DFT results

Ba3ScHf2O9 (P-3m1), neutral Hf vacancy, 30-atom cell, from the pure elements; HSE (remark: doubtful: it includes the strain energy of another functional's geometry); defect formation enthalpy ΔH_f 21.16 eV
Na3HgF6 (R3, rhombohedral), neutral V_Na center (site 2 of 3), 30-atom supercell, elemental reference states; GGA-PBEsol; defect formation enthalpy ΔH_f 5.71 eV